r2SCAN+rVV10 predicts that Sr₄SbNTe in Cmcm has a mean on site force constant (Sr) of 74 N/m, a mean on site force constant (Sb) of 65 N/m, a mean on site force constant (N) of 101 N/m and a mean on site force constant (Te) of 55 N/m.